DFT results

[DFT-PBEsol] RbCaInP2 (space group P-4m2, No. 115), +2.4% (001) biaxial strain: strain energy = 7.324 meV/atom, half-trace of the in-plane stress tensor (compression negative) = 1.444 GPa